Simulation summary

r²SCAN, for the best-conducting or the mean polarisation predicts that Al$_{4}$Ga$_{2}$Pt$_{3}$ in P$\bar{3}$m1 has an energy of the first plasmon for the polarisation of highest conductivity or averaged over polarisations of 2.98 eV. isotropic Eliashberg theory in r²SCAN predicts that CMoTc$_{6}$ in P3m1 has an isotropic Migdal–Eliashberg critical temperature of 12.2 K. r²SCAN+U gives NiO$_{6}$Pd$_{3}$ in Pmc2$_{1}$ a ΔH$_{f}$ of -0.69 eV/atom. Boltzmann equation in r²SCAN gives GaAsO$_{4}$ (gallium orthoarsenate) in Cmmm (temperature: 300) an orientation-averaged phonon thermal conductivity at 300 K from r²SCAN Boltzmann transport calculations of 30.34 W/(m K), a lattice thermal conductivity along the least conductive direction at 300 K (BTE, r2SCAN) of 13.09 W/(m K), a ratio of maximum to minimum directional lattice thermal conductivity at 300 K from the Boltzmann transport equation with the r2SCAN functional of 3.14, a mean phonon Γ/ω at 300 K (r2SCAN BTE) of 1.19 % and a ratio of coherence conductivity κ$_{c}$ to total lattice thermal conductivity κ$_{L}$ at 300 K (BTE with the r2SCAN functional) of 0.91 %. r²SCAN, for the best-conducting or the mean polarisation predicts that Li12Ca2La2Te3 in R-3m has an energy of the first plasmon for the polarisation of highest conductivity or averaged over polarisations of 2.84 eV. r²SCAN+rVV10 predicts that As$_{2}$Te$_{5}$ in Fdd2 has a magnetic moment per atom of 0.00 μB/atom. DFT (r2SCAN) predicts that the (11-20) surface of ScAl4N5 in R3m has a surface energy γ of 1.94 J m-2. hybrid DFT (HSE06) gives C$_{6}$Ca$_{2}$Ru in R$\bar{3}$m a calculated band gap of 1.37 eV. r²SCAN+rVV10 gives HfTe$_{4}$ in P4/mcc an average volume per atom of 31.3 Å³ per atom. full matrix elements in PBEsol, on HSE06's bands gives delafossite CuLaO$_{2}$ in R$\bar{3}$m a μ$_{n}$ computed using full matrix elements of 27 cm²/(V s). DFT (r2SCAN) predicts that As$_{4}$CaIn$_{4}$Sr in P$\bar{3}$m1 has a ρ$_{calc}$ of 5.32 g/cm3, a decomposition energy (negative if stable) of 0 meV/atom and an energy of cohesion of 3.29 eV/atom. r²SCAN+rVV10 predicts that PHF$_{4}$ (tetrafluorophosphorane) in P2$_{1}$/c has an ε$_{s}$ of 2.8. r²SCAN+rVV10 predicts that a (105)-oriented NaPrSe$_{3}$Sn surface in Imm2 has a surface energy γ of 0.44 J m-2. DFT (r2SCAN) predicts that GeLiN$_{4}$TaZn in I$\bar{4}$ has a bulk modulus B of 138 GPa. hybrid DFT (HSE06) predicts that CsGa5Sb6 in P42/nnm has a calculated band gap of 1.01 eV. hybrid DFT (HSE06) predicts that SnTa2O6 in P2/c has a calculated E$_{g}$^dir of 3.23 eV and a calculated SOC-corrected band gap of 3.08 eV. DFT (r2SCAN) predicts that Ni$_{3}$Pa in P6$_{3}$/mmc has a magnetic moment per atom of 0.00 μB/atom. DFT (r2SCAN) gives D022-Ga$_{3}$Ti a ΔH$_{f}$ of -0.40 eV/atom. DFT (r2SCAN) predicts that O$_{4}$Sc$_{7}$Zr in P1 has a ρ$_{calc}$ of 4.18 g/cm3, a decomposition energy (negative if stable) of 67 meV/atom, an energy of cohesion of 5.85 eV/atom and a density of states at the Fermi energy of 0.44 per eV per atom. r²SCAN, from the Fermi surface predicts that Au$_{3}$Sc in I4/mmm has an average plasma frequency of 5.18 eV. DFT (r2SCAN) predicts that LiNbTe$_{2}$ in P6$_{3}$/mmc has a ρ$_{calc}$ of 6.42 g/cm3, a decomposition energy (negative if stable) of 23 meV/atom and an energy of cohesion of 3.91 eV/atom. hybrid DFT (HSE06) predicts that rutile titania in P4$_{2}$/mnm has a calculated band gap of 3.44 eV. In experiments on TiO2 (P42/mnm), the band gap is 3.1 eV (rutile, nominal reported gap). r²SCAN+rVV10 gives MgGeSb2 in I-42d a bulk modulus B of 46 GPa. DFT (r2SCAN) gives Al$_{5}$GaScTi in P4/mmm a bulk modulus B of 103 GPa.